We ran HSE06 on an O vacancy with added NH near the interface of amorphous SiO2 on β-Ga2O3(-201) (1.0 Å into the β-Ga2O3 from interface 1) (remark: one site in one model; the passivant doesn't stay bonded at the defect; includes a wider rearrangement of the stack; an unsure charge correction; not checked against measurements) and found that its binding energy (positive if bound) relative to a free NH radical (Fermi level at the VBM of β-Ga2O3) is 9.62 eV.
We ran harmonic transition-state theory on RPBE//rev-vdW-DF2 on *HCOOH → *CHOH + *O on Mo(110) predosed with iodine to 5.3 atoms nm⁻² (slab cell with a surface area of 1.12 nm²) (remark: the reactant is unbound in this method, so this means little) and found that its 200 °C forward rate constant, log10(k/s⁻¹) is 13.0, its 300 °C forward rate constant, log10(k/s⁻¹) is 13.1 and its 400 °C forward rate constant, log10(k/s⁻¹) is 13.1.
When Ru(cyclo[CH$_{2}$CHCHCHCHCH])/Ru(10-15) with a preadsorbed O coverage of 13.3 atoms nm⁻² (slab cell with a surface area of 1.35 nm²) is calculated with rev-vdW-DF2 (remark: the search may have missed a lower arrangement of the layer), the nearest-neighbor distance from adsorbate Ru to surface Ru is 2.60 Å, the longest intra-adsorbate Ru-C bond length is 2.25 Å and the max. C-C bond length (adsorbate) is 1.52 Å.
We ran PBEsol on the band of the O-H stretch of weakly hydrogen-bonded OH bonded to Si (the lower in wavenumber of 2 such; one mode per cell) at the reacting site before the step O-H* + Hf(NEt2)4 → O-Hf(NEt2)3* + HNEt2 on α-cristobalite SiO2(101) with 4.9 single silanols per nm² (1.6 nm² cell) and found that its average interatomic distance in the bonds that stretch is 0.984 Å.
We ran PBEsol on HSE06 geometries on a native N interstitial neighboring a Sc-on-Ga substitution (N$_{\mathrm{i}}$–Sc$_{\mathrm{Ga}}$) in wurtzite GaN (Q = +2, S = 1/2, point group ~Cs) and found that its total spin population on the Ga atoms is 0.10 electrons, its total spin population on the N atoms is 0.87 electrons and its total spin population on the Sc atoms is 0.03 electrons.
When gaseous TiCl4(AsH3) (name: (arsine)tetrachlorotitanium) is calculated with ωB97M-V//ωB97X-D3(BJ), the energy change of the anion on relaxation from the neutral geometry (anion consists of weakly bound fragments) is -0.59 eV.
When the reaction Ti* + 4 F* + 4 Ga(NMe2)3(g) → Ti vacancy + Ti(NMe2)4(g) + 4 GaF(NMe2)2(g) at a top Ti atom (originally bonded to 4 O and 2 F) on fluorinated anatase TiO$_{2}$(101) at 10.3 F/nm² (1.16 nm² slab cell) is calculated with rev-vdW-DF2//r2SCAN+rVV10 (remark: r2SCAN+rVV10 missed its lab check on which materials etch), the overall reaction energy per atom removed is 4.03 eV.
We ran r2SCAN+rVV10 on a 2-atom Ir cluster on Al(111) (lowest form found, including any reaction with the surface) (remark: this method missed its lab check; it reacts with the surface, and a lower structure may well be missing) and found that its binding energy per atom relative to isolated adatoms (positive = bound) is 0.28 eV, its formation energy per atom with respect to bulk metal is -1.25 eV and its cohesive energy per atom of the adsorbed cluster, including its bonding to the surface, vs. free atoms (positive = bound) is 8.82 eV.
We ran transition-state theory with Eckart tunneling on PBE0-D3(BJ)//ωB97X-D3(BJ) on the gas-phase reaction HfCp2Cl2 + cyclo[OSiH2OSiH2] → Hf(OSiH2OSiH2(cyclo[CHCHCHCHCH]))CpCl2 (second reactant: a molecular model of a siloxane ring of two Si; surface modeled: silica) (remark: not checked against measurements) and found that its decadic logarithm of the reaction rate constant in cm³ per molecule per second at 100 °C in the high-pressure limit is -22.9, its decadic logarithm of the reaction rate constant in cm³ per molecule per second at 200 °C in the high-pressure limit is -21.3, its decadic logarithm of the reaction rate constant in cm³ per molecule per second at 300 °C in the high-pressure limit is -20.2 and its decadic logarithm of the reaction rate constant in cm³ per molecule per second at 400 °C in the high-pressure limit is -19.4.
We ran r2SCAN+rVV10 on the reaction Ti-O + H2 → Ti-H + H-O of one molecule with one Ti-O bond in amorphous SrTiO$_{3}$ network (at one 1.84 Å bond picked for a low product, with the attacked Ti bonded to 5 O, and the leaving O to 1 Ti and 4 Sr at angles of 89°, 95°, 105° and 159° to the bond) (remark: this method missed its lab check on reaction energies; a learned potential made the glass; other bonds change too; the search is unsure in glasses with a metal; reducing the cations instead may be far more favourable; the attacked bond doesn't fully break) and found that its net reaction energy E$_{rxn}$ (reference: molecule in vacuum and empty glass matrix, negative values favorable) is 0.09 eV.
We ran optB86b-vdW on r2SCAN geometries on Ca migration by the vacancy mechanism in IrSi (Pnma) (on Si's site, paired with a vacancy of Si, axes b < a < c) (remark: not checked against measurements; the whole cell distorts, so it may depend on the cell's size; an upper bound; activation energies built on it missed their lab check) and found that its diffusion barrier along [010] is 2.17 eV, its upper bound on E$_{m}$ for in-plane migration in (100) is 2.77 eV, its upper bound on the migration barrier for three-dimensional diffusion is 2.77 eV and its energy of the highest solute–vacancy exchange transition state above the lowest-energy solute–vacancy pair is 0.85 eV.
We ran PBEsol on a single Re adatom on Rh(111) and found that its distance to the closest Rh atom at the energetically most favorable site is 2.28 Å, its h$_{ad}$ at the global-minimum site (zero at the clean surface's outermost atom) is 1.62 Å, its Bader charge q in the most favorable site is 0.41 e, its adatom local spin magnetic moment, magnitude, by Hirshfeld analysis at the energetically most favourable site is 0.00 Bohr magnetons and its hcp-hollow energy minus fcc-hollow energy is -0.146 eV.
We ran ωB97M-V//ωB97X-D3(BJ) on the gas-phase oxidative addition RuCl2(CO)2 + N2H4 → Ru(NH2)2Cl2(CO)2 (remark: this method missed its lab check on activation energies; spin-contaminated) and found that its relative enthalpy ΔH of the singlet TS in step 2 of 2 at 298 K (separated reactants as zero) is 37.1 kJ/mol.
We ran DD-RSH-CAM on an Ag-on-Si substitution (Ag$_{\mathrm{Si}}$) in zircon (ZrSiO$_{4}$) (remark: not converged with the cell's size; less sure for a partly filled d or f shell; the carriers may be the host's own; a charge may not be stable) and found that its charge-state transition level (3+/2+) referenced to the VBM is 1.10 eV and its charge-state transition level (3+/2+) under the CBM is 6.90 eV.
We ran RPBE//rev-vdW-DF2 on the surface step SiBr$_{3}$N(CH$_{3}$)$_{2}$* → N(CH$_{3}$)$_{2}$* + SiBr$_{3}$* on molybdenum/silicon-terminated tetragonal MoSi$_{2}$(110) (remark: not checked against measurements; an adsorbate has partly split) and found that its energy change of the surface reaction, each species adsorbed on its own is -0.12 eV.
We ran HISS on the •Si≡Si3 defect near the Al$_{2}$O$_{3}$/Si(001) interface (0.9 Å into the Si from interface 1, the upper (001) face of Si against Al2O3, total charge 0, reaction: Si-H + NH3 → Si-NH2 + H2) (remark: one path at one site in one model; an end point may not be fully relaxed; more than one step, with one saddle converged; not checked against measurements) and found that its backward barrier is 1.64 eV.
When the reaction Ta(CH3OH)(CH3O)(NH2)* → Ta(CH3O)(NH2)* + CH3OH* on N-terminated ε-TaN(10-11) is calculated with rev-vdW-DF2 (remark: this method puts whole depositions too far uphill), the energy change of the surface reaction, each species adsorbed on its own is -0.38 eV.
When interstitial C in C (Fd-3m) (net spin 1 μB at charge -1 and 0 μB at charge -2, in a metastable form at charge -2) is calculated with r2SCAN (remark: one charge would lose its carrier to a band; such values missed their lab check), the reorganisation energy λ for q = -1, starting at the q = -2 equilibrium geometry is 0.05 eV, the electron–phonon coupling strength (Huang–Rhys factor) in charge state -1, from the geometry of charge state -2 is 0.52, the effective mode energy in charge state -1, one-dimensional -1/-2 configuration coordinate is 96 meV, the reorganisation energy λ for q = -2, starting at the q = -1 equilibrium geometry is 0.05 eV, the electron–phonon coupling strength (Huang–Rhys factor) in charge state -2, from the geometry of charge state -1 is 0.51 and the effective mode energy in charge state -2, one-dimensional -1/-2 configuration coordinate is 94 meV.
We ran LAK on r2SCAN geometries on a Ga atom (bonded to 4 O; 3.35 Å from the defect) at an O vacancy (charge 0; the missing O was bonded to 1 In and 2 Ga; nearest metals Ga at 1.3 Å, In at 1.9 Å, Ga at 2.0 Å, Zn at 3.3 Å and Ga at 3.4 Å) in amorphous multicomponent oxide with In, Ga and Zn cations in a mole ratio of 1:4:1 (remark: such values missed their lab check; a learned potential made the glass) and found that its ⁷¹Ga NMR quadrupolar coupling parameter C_Q is 20.8 MHz.
When a Ga atom (with a share of the trapped electrons; neighbours O at 1.86, 1.88 and 2.12 Å; nearest metal Ga at 2.37 Å; 1.75 Å from the defect) at an O vacancy with one H 3.0 Å away (charge -1; as H on metal; the missing O was bonded to 3 Ga; the metals nearest to the vacant site are Ga at 1.0 Å, Ga at 1.8 Å, Ga at 2.5 Å, Ga at 3.0 Å and Ga at 3.2 Å) in amorphous form of Ga$_{2}$O$_{3}$ is calculated with LAK on r2SCAN geometries (remark: such values missed their lab check; a learned potential made the glass; metals trap two of the electrons; includes a lasting rearrangement of the glass), the ⁷¹Ga NMR quadrupolar coupling parameter C_Q is -35.2 MHz and the electric-field-gradient (EFG) asymmetry η is 0.85.
We ran r2SCAN+rVV10 on the ligand transfer F* + Si(CH3)4 → CH3* + SiF(CH3)3, which hands CH3 to a top Sn atom (originally bonded to 5 O and 1 F) on fluorinated (110)-oriented rutile SnO$_{2}$ with a surface fluorine concentration of 9.3 atoms nm⁻² (1.29 nm² slab cell) (remark: sensitive to the slab's thickness) and found that its Bader atomic charge of the reacting fluorine atom in the transition-state structure is -0.78 e, its Bader atomic charge of the reacting silicon atom in the transition-state structure is 2.84 e and its Bader atomic charge of the reacting carbon atom in the transition-state structure is -0.45 e.
When the Cu-doped Σ7 (321)[-111] symmetric tilt grain boundary of fcc Ir (occupying Ir lattice sites, 1.21 solutes per nm²) is calculated with PBEsol + Landauer transport (remark: the same calculation in r2SCAN missed its lab check on pure metals' clean boundaries; may not be converged), the ΔRA relative to the clean boundary is 0.064 fΩ m², the resistance-area product is 0.788 fΩ m², the average reflection probability R is 61.4 % and the G/A (Landauer) is 0.7792 ×10¹⁵ S/m².
We ran r2SCAN on PBEsol geometries on randomly placed C atoms on Ru sites in RuSi (Pm-3m) (6.1 per 100 lattice sites, or 12% of the Ru sites) (remark: the lattice partly rebuilt itself on relaxing) and found that its approximate relative contribution of silicon to the PDOS at E$_{F}$ is 15 %, its approximate relative contribution of ruthenium to the PDOS at E$_{F}$ is 82 % and its approximate relative contribution of carbon to the PDOS at E$_{F}$ is 4 %.
We ran harmonic transition-state theory on rev-vdW-DF2 on hydrogen loss from adsorbed SiHCl (SiHCl* → SiCl* + H*) on the Si/Ti-terminated C54-TiSi$_{2}$(131) slab with bulk axes a < b < c (remark: this method missed its lab check on barriers; further bonds break past the saddle) and found that its 200 °C forward rate constant, log10(k/s⁻¹) is 9.5, its 300 °C forward rate constant, log10(k/s⁻¹) is 10.2, its 400 °C forward rate constant, log10(k/s⁻¹) is 10.6 and its lg(k$_{rev}$/s⁻¹) at 300 °C, site-normalised, unit coverages is 12.8.